formula  symmetry  theory  remark  E_form [eV per atom]
ordered Sc0.75In0.25N  Pmmm  DFT (PBEsol)  -  -1.47
lutetium scandium nitride LuSc2N3  P-3m1  DFT (PBEsol)  -  -2.07
intermetallic NaAu  Fd-3m  DFT (PBEsol)  -  -0.22
molybdenum platinum sulfide Mo3PtS8  P-6m2  MACE-MPA-0 (machine-learned potential)  doubtful: it includes the strain energy of another functional's geometry  -0.58
Cs2Ga2SO3  R-3m  PW91  -  -1.57
intermetallic Fe4HgPb  P-6m2  DFT (LDA)  doubtful: it includes the strain energy of another functional's geometry  0.47
ordered In0.5Ga0.5S  R3m  r2SCAN+D3(BJ)  doubtful: it includes the strain energy of another functional's geometry  -0.75
ordered Hf0.5Zr0.5NbN2  P2/m  DFT (PBEsol)  -  -1.61